## Ti3TaSi8 (Cm), neutral C interstitial, 24-atom cell
PBEsol results
maximum host-atom displacement: 0.259 angstrom

## HfGeSi4N8 (I-4), neutral interstitial silicon (Si_i), supercell of 28 atoms
PBEsol results
maximum host-atom displacement: 1.067 angstrom

## Ba2PbTiO6 (Cm), neutral interstitial oxygen (O_i), supercell of 30 atoms
PBE results
maximum host-atom displacement: 0.835 angstrom

## Al5B2P7 (Cm), neutral phosphorus vacancy (V_P) (next to 2 B), supercell of 28 atoms
r2SCAN results
maximum host-atom displacement: 0.501 angstrom

## ordered Sc0.5Al0.5N (P3m1), neutral interstitial scandium (Sc_i), supercell of 36 atoms
PBE results
maximum host-atom displacement: 1.424 angstrom

## CdZn2O3 (P63mc), neutral Cd interstitial, 36-atom cell
PBEsol results
maximum host-atom displacement: 1.691 angstrom

## ordered Ba0.5Sr0.5TiO3 (P4mm), neutral oxygen vacancy (V_O) (site 4 of 4), supercell of 30 atoms
PBE results
maximum host-atom displacement: 0.263 angstrom

## Ti2HfCN2 (P-3m1), neutral interstitial nitrogen (N_i), supercell of 24 atoms
PBEsol results
maximum host-atom displacement: 0.205 angstrom

## Ba2Sr2MoRuO8 (Amm2), neutral oxygen vacancy (V_O) (site 2 of 5), supercell of 28 atoms
PBE results
maximum host-atom displacement: 0.424 angstrom

## Cr2CGe MAX phase, neutral hydrogen at an interstitial site (H_i), supercell of 32 atoms
PBEsol results
maximum host-atom displacement: 0.124 angstrom

## wadsleyite (magnesium orthosilicate) (Imma), neutral lithium at an interstitial site (Li_i), supercell of 28 atoms
PBEsol results
maximum host-atom displacement: 0.142 angstrom

## BaSi2 (barium disilicide) (P6/mmm), neutral interstitial silicon (Si_i), supercell of 36 atoms
PBEsol results
maximum host-atom displacement: 0.418 angstrom

## ordered Hf0.75Zr0.25O2 (I-42m), neutral interstitial zirconium (Zr_i), supercell of 24 atoms
PBEsol results
maximum host-atom displacement: 0.221 angstrom

## Li2Si (R-3m), neutral Si vacancy, 24-atom cell
r2SCAN results
maximum host-atom displacement: 0.592 angstrom

## Ga3AsSb2 (P3m1), neutral interstitial antimony (Sb_i), supercell of 24 atoms
PBE results
maximum host-atom displacement: 1.924 angstrom

## CrTaSe4 (P-6m2), neutral fluorine at an interstitial site (F_i), supercell of 24 atoms
rev-vdW-DF2 results
remark: doubtful
maximum host-atom displacement: 0.125 angstrom